Simulation summary

Within PBEsol at r²SCAN's lattice, the complex formed by substitutional C and substitutional Ga (C_Si–Ga_Si) in Si (charge -1, C3v symmetry) is found to have a mean distance from C to 3 Si neighbours (for the defect's C, 64-site cell, one k-point) of 1.972 Å.